| crystal | system | functional | remark | result |
|---|---|---|---|---|
| an O vacancy with added N near the interface of amorphous SiO2 on amorphous InGaZnO4 | 1.6 Å into the amorphous SiO2 from interface 1 | TASK | one site in one model; the same calculation in HSE06 missed its lab check | defect level (0/-1) above EV of a-InGaZnO4 1.03 eV |
| interstitial O near the interface of amorphous Al2O3 on amorphous InGaZnO4 | 0.5 Å into the amorphous InGaZnO4 from interface 1, bonded to 1 O at charge +2, bonded to 2 Ga + 1 Zn at charge -2 | TASK | one site in one model; the glass itself may hold the carrier; includes a wider rearrangement of the stack; the defect moves or rebonds away from this site; not converged with the cell's size; the same calculation in HSE06 missed its lab check | defect level (0/-2) above EV of a-InGaZnO4 0.20 eV |